First-principles data

## am-InGaZnO4, O atom (bonded to 1 Ga and 2 Zn; 3.16 Å from the defect) at an O vacancy (charge 0; the missing O was bonded to 1 Ga and 3 Zn; nearest metals Ga at 1.5 Å, Zn at 1.5 Å, Zn at 2.6 Å, Zn at 2.7 Å and Ga at 3.6 Å)
HSE06 on r²SCAN geometries results
remark: such values missed their lab check; a learned potential made the glass
¹⁷O quadrupole coupling C_Q (eQV_zz/h): 5.09 MHz